DFT results

We ran ωB97M-V/SMD//B3LYP-D4 on the second transition state in the aqueous cleavage of the Al-N bond of Al(OH)2(H2O)-NHAl(OH)2(H2O) (a cluster model of AlN) by NH2OH (by its O) (3 further explicit waters, etchant at 1 mol/L, a path on which the metal first binds the new group; at this point: Al-N breaks) and found that its Wiberg bond index (WBI) for the Al-N bond to the departing group is 0.13, its intrinsic atomic orbital (IAO) charge on the Al center is 1.50 e and its IAO charge on the leaving N is -1.07 e. When the intermediate species in Al–N bond rupture via HF attack on Al(OH)2(H2O)-NHAl(OH)2(H2O) (a molecular model of AlN) in aqueous medium (3 further explicit waters, etchant at 1 mol/L, a path on which the metal first binds the new group; at this point: with the bond whole and a new group other than water on the metal) is calculated with ωB97M-V/SMD//B3LYP-D4, the Wiberg bond index (WBI) for the Al-N bond to the departing group is 0.45, the intrinsic atomic orbital (IAO) charge on the Al center is 1.58 e, the IAO charge on the leaving N is -1.06 e and the Wiberg bond index of the newly formed Al–F bond is 0.56. We ran ωB97M-V/SMD//B3LYP-D4 on the second intermediate in the aqueous cleavage of the Al-N bond of Al(OH)2(H2O)-NHAl(OH)2(H2O) (a cluster model of AlN) by two HF (3 further explicit waters, etchant at 1 mol/L, its parts already together, a path on which the metal first binds the new group; at this point: with the bond whole and a new group other than water on the metal) and found that its Wiberg bond index (WBI) for the Al-N bond to the departing group is 0.39, its intrinsic atomic orbital (IAO) charge on the Al center is 1.49 e and its IAO charge on the leaving N is -1.05 e. We ran ωB97M-V/SMD//B3LYP-D4 on the first transition state in the aqueous cleavage of the Al-N bond of [Al(OH)3-NH2]⁻ (a cluster model of AlN in an alkali) by HF2⁻ (3 further explicit waters, etchant at 1 mol/L, a path on which the metal first binds the new group; at this point: Al-F forms) (remark: continuum solvation is poor at so high a charge) and found that its Wiberg bond index (WBI) for the Al-N bond to the departing group is 0.38, its intrinsic atomic orbital (IAO) charge on the Al center is 1.48 e, its IAO charge on the leaving N is -0.81 e and its Wiberg index for the partially formed Al-F bond is 0.12. When the first transition state in the aqueous cleavage of the Al-N bond of Al(OH)2(H2O)-NHAl(OH)2(H2O) (a cluster model of AlN) by HO2⁻ (keeping its O-O bond) (3 further explicit waters, etchant at 1 mol/L, a path on which the metal first binds the new group; at this point: Al-O forms and 2 H transfers) is calculated with ωB97M-V/SMD//B3LYP-D4, the Wiberg bond index (WBI) for the Al-N bond to the departing group is 0.40, the intrinsic atomic orbital (IAO) charge on the Al center is 1.44 e, the IAO charge on the leaving N is -1.05 e and the Wiberg index for the partially formed Al-O bond is 0.38. When the intermediate in the aqueous cleavage of the Al-N bond of Al(OH)2(H2O)-NHAl(OH)2(H2O) (a cluster model of AlN) by acetic acid (3 further explicit waters, etchant at 1 mol/L, a path on which the metal first binds the new group; at this point: with the bond whole and a new group other than water on the metal) is calculated with ωB97M-V/SMD//B3LYP-D4, the Wiberg bond index (WBI) for the Al-N bond to the departing group is 0.45, the intrinsic atomic orbital (IAO) charge on the Al center is 1.48 e and the IAO charge on the leaving N is -1.05 e. When the first transition state in the aqueous cleavage of the Al-N bond of [Al(OH)3-NH2]⁻ (a cluster model of AlN in an alkali) by HF (3 further explicit waters, etchant at 1 mol/L, a path on which the metal first binds the new group; at this point: Al-F forms) is calculated with ωB97M-V/SMD//B3LYP-D4, the Wiberg bond index (WBI) for the Al-N bond to the departing group is 0.38, the intrinsic atomic orbital (IAO) charge on the Al center is 1.47 e, the IAO charge on the leaving N is -0.81 e and the Wiberg index for the partially formed Al-F bond is 0.10. We ran ωB97M-V/SMD//B3LYP-D4 on the first saddle point along the reaction coordinate for Al–N cleavage by HF2⁻ in water (AlN modeled as an Al(OH)2(H2O)-NHAl(OH)2(H2O) cluster) (3 further explicit waters, etchant at 1 mol/L, a path on which the metal first binds the new group; at this point: Al-F forms) and found that its Wiberg bond index (WBI) for the Al-N bond to the departing group is 0.46, its intrinsic atomic orbital (IAO) charge on the Al center is 1.52 e, its IAO charge on the leaving N is -1.06 e and its Wiberg index for the partially formed Al-F bond is 0.13. When the second transition state in the aqueous cleavage of the Al-N bond of [Al(OH)3-NH2]⁻ (a cluster model of AlN in an alkali) by F⁻ (3 further explicit waters, etchant at 1 mol/L, a path on which the metal first binds the new group; at this point: Al-N breaks) is calculated with ωB97M-V/SMD//B3LYP-D4 (remark: continuum solvation is poor at so high a charge), the Wiberg bond index (WBI) for the Al-N bond to the departing group is 0.14, the intrinsic atomic orbital (IAO) charge on the Al center is 1.47 e and the IAO charge on the leaving N is -0.83 e.